When Mg4SbAs7 (P1) is calculated with HSE06, the calculated bandgap is 1.56 eV.